Computed values

compound  space group  theory  bulk elastic modulus [GPa]
monoclinic HAsO3  P2_1/c, no. 14  r2SCAN+rVV10  31
monoclinic Na3Fe(BO3)2  P2_1/c, no. 14  r2SCAN+U  61
Ca3C3Cl2  Cmcm  r²SCAN  62
hexagonal NaRhO2  P6_3/mmc, no. 194  r2SCAN+rVV10  140
hexagonal Ti2IrAl3  P6_3/mmc, no. 194  r²SCAN  152
CaYAlO4  Aem2  r²SCAN  167
Mn5FeIr6  Cmmm  r²SCAN  223
tetragonal Sc4Fe3Ga16  P4/mmm, no. 123  r²SCAN  94